DFT results

Compound	Space group	Case	Theory	Remark	Maximum zone-center phonon frequency (no LO-TO splitting) [1/cm]
LuGaYN3	Imm2	-	PET-OMAD-S (machine-learned potential)	without LO-TO splitting	560
rhombohedral In2Ga3Sb5	R3m	-	SevenNet-l3i5 (machine-learned potential)	without LO-TO splitting	175
cubic VCoSi	F-43m	under biaxial strain of +2% in the (001) plane	r2SCAN	without LO-TO splitting	375
orthorhombic InGaAl2Sb4	Pmm2	at 2 gigapascals	PET-OMAD-S (machine-learned potential)	without LO-TO splitting	325